When MgTa2O5 (space group Cmc21) is calculated with r²SCAN, the magnetization M is 0.0 μB/atom.